Computed values

According to r²SCAN on HSE06 geometries, a chromium dopant on a gallium site (CrGa) in wurtzite GaN (charge +1, spin 1, about C3v symmetry, nucleus: Ga with 4 N at 1.94 to 1.96 Å, 6.07 Å from the atom with the most spin, mean of 6 alike) (remark: the isotropic part lacks core polarization; in a test radical the isotropic part was over 25% off the all-electron value) has an A$_{iso}$(⁶⁹Ga) of 1.01 MHz and a dipolar hyperfine coupling T(⁶⁹Ga) (A∥ = A$_{iso}$ + 2T) of 0.08 MHz.